OH-covered 4H-SiC (0001) face (one OH per topmost silicon atom), C atom (bonded to 3 H and Al; one of 2 alike) of intact adsorbed AlMe2Cl, coverage 1.02 per nm² by PBEsol ΔSCF on r²SCAN+rVV10 geometries (remark: not checked against measurements; an idealized termination) => core-level C 1s binding-energy shift (relative to C bonded to 3 H and Al in gaseous AlMe2Cl) -2.32 eV
hydroxyl-covered monoclinic HfO2(-111) with OH densities of 2.3 nm⁻² (terminal) and 2.3 nm⁻² (bridging), C atom (bonded to 2 H and 2 C) of intact adsorbed Si(nPr)Cl3, coverage 0.76 per nm² by PBEsol ΔSCF on r²SCAN+rVV10 geometries (remark: not checked against measurements; at best metastable, as a reacted form is lower) => core-level C 1s binding-energy shift (relative to C bonded to 2 H and 2 C in gaseous Si(nPr)Cl3) -1.02 eV
adsorbate-free W(110), C atom (in C2H5; bonded to 2 H and C, and to 3 W of the surface) of reacted EtI (split into C2H5 (on W) and I (on W)), coverage 0.88 per nm² by RPBE ΔSCF on r²SCAN+rVV10 geometries (remark: not checked against measurements; other products may be lower) => core-level C 1s binding-energy shift (relative to C bonded to 2 H, C and I in gaseous EtI, after adding the adsorbate-free surface's work function) -1.84 eV
ZrO2(-111) (monoclinic, clean surface), C atom (bonded to O and 2 C, and to O of the surface) of intact adsorbed acetylacetone (enol), coverage 0.75 per nm² by PBEsol ΔSCF on r²SCAN+rVV10 geometries (remark: not checked against measurements; at best metastable, as a reacted form is lower) => core-level C 1s binding-energy shift (relative to C bonded to O and 2 C in gaseous Hacac, 1.31, 1.38 and 1.49 Å from its heavy neighbours) 0.09 eV
H-covered Ru(0001) (θ = 1 ML, fcc sites), C atom (in C2H3; bonded to H and C, and to 3 Ru of the surface) of reacted C2H2 (turned into C2H3 (with H from the slab, on Ru)), coverage 0.99 per nm² by r²SCAN ΔSCF on r²SCAN+rVV10 geometries (remark: not checked against measurements; other products may be lower) => core-level C 1s binding-energy shift (relative to C bonded to H and C in gaseous C2H2, after adding the adsorbate-free surface's work function) -2.44 eV, initial-state part of the C 1s shift (relative to C bonded to H and C in gaseous C2H2, after adding the adsorbate-free surface's work function) 1.93 eV, final-state (screening) part of the C 1s shift (relative to C bonded to H and C in gaseous C2H2, after adding the adsorbate-free surface's work function) -4.37 eV
α-cristobalite SiO2(101) with 4.9 single silanols per nm², C atom (in C6H18N3O3Sn; bonded to 3 H and N; one of 5 alike) of the adsorbed product of the step O-Sn(NMe2)3* + O3 → O-Sn(NMe2)2(NMeCH2-OOOH)* (earlier: Sn(NMe2)4 binds at O-H and loses NMe2 as HNMe2), coverage 0.61 per nm² by PBEsol ΔSCF on r²SCAN+rVV10 geometries (remark: not checked against measurements; the product may have lower forms) => core-level C 1s binding-energy shift (relative to C bonded to 3 H and N in gaseous Sn(NMe2)4) 0.35 eV
β-Si3N4(0001) surface with 6.0 NH2 and 6.0 NH groups per nm², C atom (in C4H11NSi; bonded to 2 H, N and C) of the adsorbed product of the step N-SiH2(NEt2)* + H → N-SiH2(NEtCHMe)* + H2 (earlier: SiH2(NEt2)2 binds at N-H and loses NEt2 as HNEt2), coverage 0.67 per nm² by PBEsol ΔSCF on r²SCAN+rVV10 geometries (remark: not checked against measurements; the product may have lower forms) => core-level C 1s binding-energy shift (relative to C bonded to 2 H, N and C in gaseous SiH2(NEt2)2) -1.15 eV
amorphous Al2O3 with 7.2 OH groups/nm², C atom (bonded to 2 H and 2 C; one of 2 alike) of intact adsorbed BuNH2, coverage 0.90 per nm² by r²SCAN ΔSCF on r²SCAN+rVV10 geometries (remark: not checked against measurements; one small patch, and a learned potential made the glass; the surface is metastable, as it has a lower form) => core-level C 1s binding-energy shift (relative to C bonded to 2 H and 2 C in gaseous BuNH2, 1.52 and 1.52 Å from its heavy neighbours) -0.21 eV, initial-state part of the C 1s shift (relative to C bonded to 2 H and 2 C in gaseous BuNH2, 1.52 and 1.52 Å from its heavy neighbours) 0.62 eV, final-state (screening) part of the C 1s shift (relative to C bonded to 2 H and 2 C in gaseous BuNH2, 1.52 and 1.52 Å from its heavy neighbours) -0.83 eV
Si(100)-p(2×2) (clean, buckled dimers), C atom (in C6H15O3Si; bonded to 2 H, O and C; one of 2 alike) of reacted Si(OEt)4 (split into C6H15O3Si (on Si) and C2H5O (on Si)), coverage 0.85 per nm² by r²SCAN ΔSCF on r²SCAN+rVV10 geometries (remark: not checked against measurements; other products may be lower; less sure, as electrons probably drifted into a level that the hole pulls down) => core-level C 1s binding-energy shift (relative to C bonded to 2 H, O and C in gaseous Si(OEt)4) 0.89 eV, final-state (screening) part of the C 1s shift (relative to C bonded to 2 H, O and C in gaseous Si(OEt)4) -1.00 eV
amorphous InGaZnO4 with 6.9 OH groups/nm², C atom (bonded to 3 H and N; one of 10 alike) of intact adsorbed Ta(NMe2)5, coverage 0.86 per nm² by PBEsol ΔSCF on r²SCAN+rVV10 geometries (remark: not checked against measurements; one small patch, and a learned potential made the glass; the surface is metastable, as it has a lower form; at best metastable, as a reacted form is lower) => core-level C 1s binding-energy shift (relative to C bonded to 3 H and N in gaseous Ta(NMe2)5) -1.12 eV
pristine RuAl(110), C atom (in CO; bonded to O, and to Ru of the surface) of reacted COS (split into CO (on Ru) and S (on Al and Ru)), coverage 1.00 per nm² by r²SCAN ΔSCF on r²SCAN+rVV10 geometries (remark: not checked against measurements; other products may be lower) => core-level C 1s binding-energy shift (relative to C bonded to O and S in gaseous COS, after adding the adsorbate-free surface's work function) -5.00 eV, initial-state part of the C 1s shift (relative to C bonded to O and S in gaseous COS, after adding the adsorbate-free surface's work function) -1.34 eV, final-state (screening) part of the C 1s shift (relative to C bonded to O and S in gaseous COS, after adding the adsorbate-free surface's work function) -3.66 eV
wurtzite AlN, B-C pair (B_Al–C_N), charge -1, atom: C with 1 B at 1.63 Å and 3 Al at 1.94 to 1.95 Å, part of the defect by PBEsol ΔSCF on r²SCAN geometries (remark: such values missed their lab check) => core-level C 1s binding-energy shift (relative to C on N's site at charge -1) 0.46 eV